Calculated properties

Zr2Ir in I4/mcm, neutral Zr vacancy, 24-atom cell, Zr-rich by DFT (PBEsol) → defect formation enthalpy ΔH_f 3.01 eV
Ta6CN2 in P312, neutral V_N (site 1 of 2), 27-atom host supercell, chemical potentials taken from the elemental phases by r2SCAN meta-GGA → defect formation enthalpy ΔH_f 3.99 eV
MgZnO2 in P-4m2, neutral V_O, 32-atom host supercell, chemical potentials taken from the elemental phases by DFT (PBE) → defect formation enthalpy ΔH_f 4.66 eV
TiGa3 in Pm-3m, neutral V_Ti, Ga-rich environment, 32 atoms per supercell by rVV10 (remark: doubtful: it includes the strain energy of another functional's geometry) → defect formation enthalpy ΔH_f -0.62 eV
SiGe in P3m1, neutral Cu_i, Ge-rich environment, 32 atoms per supercell by rVV10 (remark: doubtful: it includes the strain energy of another functional's geometry) → defect formation enthalpy ΔH_f 2.04 eV
CoNi2Si6 in P-3m1, neutral Ni_Si (next to 1 Co and 3 Ni), 36-atom host supercell, chemical potentials taken from the elemental phases by SevenNet-0 (machine-learned potential) → defect formation enthalpy ΔH_f -0.62 eV
HfTiN in Cmmm, neutral V_N (next to 2 Hf and 4 Ti), 24-atom host supercell, chemical potentials taken from the elemental phases by DFT (PBE) → defect formation enthalpy ΔH_f 3.97 eV
W3MoB8 in P3m1, neutral V_Mo, 48-atom host supercell, chemical potentials taken from the elemental phases by optB88-vdW (remark: doubtful: it includes the strain energy of another functional's geometry) → defect formation enthalpy ΔH_f 2.33 eV
fcc platinum, neutral V_Pt, 27-atom host supercell, chemical potentials taken from the elemental phases by GFN1-xTB (tight binding) → defect formation enthalpy ΔH_f -0.31 eV [observed: Pt (fcc, Fm-3m): vacancy formation energy = 1.3 eV]
InGaAl2N4 in I-4, neutral V_Ga, 40-atom host supercell, chemical potentials taken from the elemental phases by r2SCAN meta-GGA → defect formation enthalpy ΔH_f 7.27 eV
β-gallium(II) sulfide, neutral Ga_S, Ga-rich chemical potentials, 32 atoms per supercell, biaxial ε_∥ = +0.8% in (0001) by PET-OMat-S+D3(BJ) (machine-learned potential) → defect formation enthalpy ΔH_f 2.12 eV
YGa3 in P6_3/mmc, neutral V_Ga, Ga-rich environment, 24 atoms per supercell by MACE-MPA-0 (machine-learned potential) → defect formation enthalpy ΔH_f 1.00 eV
ZrGe2Si3N8 in Pm, neutral N vacancy (site 8 of 8), 42-atom cell, from the pure elements by r2SCAN+rVV10 (remark: doubtful: it includes the strain energy of another functional's geometry) → defect formation enthalpy ΔH_f 3.27 eV
Sc2PBr3 in P4/mmm, neutral Br vacancy (4-fold site), 24-atom cell, from the pure elements by DFT (PBEsol) (remark: doubtful: it includes the strain energy of another functional's geometry) → defect formation enthalpy ΔH_f 3.96 eV
MoIr in R-3m, neutral H_i, Ir-rich environment, 32 atoms per supercell by PBE+rVV10L (remark: doubtful: it includes the strain energy of another functional's geometry) → defect formation enthalpy ΔH_f 0.49 eV
TaNbCN in R3m, neutral V_Ta, 28-atom host supercell, chemical potentials taken from the elemental phases by PET-OMAD-S (machine-learned potential) → defect formation enthalpy ΔH_f 2.54 eV